Computed values

Within DFT (LDA), NdZnSbO in P4/nmm (-1.5% biaxial strain in the (001) plane) is found to have a net magnetic moment μ of 0.78 Bohr magnetons per atom.

CrFe$_{4}$ in C2/m (+1.2% uniaxial strain parallel to [001]) was studied in DFT-PBEsol (remark: doubtful), where its net magnetic moment μ equals 1.63 Bohr magnetons per atom.

Within DFT-PBEsol, Sr$_{3}$HfMn$_{2}$O$_{9}$ in P4mm is found to have a net magnetic moment μ of 0.00 Bohr magnetons per atom.

NiPd in P$\bar{6}$m2 was studied in DFT-PBE, where its net magnetic moment μ equals 0.53 Bohr magnetons per atom.